Calculated properties

interfacial Mg in the Rh(111)/bcc-Ta(110) coincidence-lattice supercell (one impurity atom per 0.75 nm², near-coincidence match of 6:5 surface cells, in-plane rotation 19.5°, misfit accommodated by straining the tantalum -0.4% and -2.4%) was studied in r2SCAN meta-GGA (remark: not checked against measurements; an idealized interface, with no sites tried inside the Ta; the host has moments that may be an artifact; the conductor would break within itself first), where its free-surface segregation energy from a substitutional site in bulk Rh (negative if bound) (solute on the Rh fracture surface) equals -0.65 eV.